We ran HSE06 on CsPbClF2 (space group P4/mbm, no. 127) and found that its calculated E_g (direct) is 3.56 eV.
We ran HSE06 on ICl3 (space group P-1, no. 2) and found that its calculated E_g (direct) is 2.70 eV.
When Sr(N3)2 (space group Fddd) is calculated with r2SCAN+rVV10, the calculated E_g (direct) is 4.16 eV.
When Be(BF4)2 (space group P-4, no. 81) is calculated with HSE06, the calculated E_g (direct) is 10.97 eV.
When Cs2RbAu3As2 (space group R-3m, no. 166) is calculated with r²SCAN, the calculated E_g (direct) is 1.68 eV.
We ran HSE06 on HP-Bi2O3 (space group P31c, no. 159) and found that its calculated E_g (direct) is 2.58 eV. When Bi2O3 (β, tetragonal, P-421c) is measured, the band gap is 2.58 eV.
We ran HSE06 on monoclinic InGaO3 (space group C2/m) and found that its calculated E_g (direct) is 3.49 eV. When it is measured, the band gap is 3.3 eV (β-Ga2O3 type, approximate).
We ran r2SCAN+U on Tl2CdCoF6 (space group P4/mmm, no. 123) and found that its calculated E_g (direct) is 3.07 eV.
We ran r²SCAN on CaThF6 (space group P-6m2, no. 187) and found that its calculated E_g (direct) is 5.74 eV.
When CsKAgF6 (space group Cm, no. 8) is calculated with r²SCAN, the calculated E_g (direct) is 0.73 eV.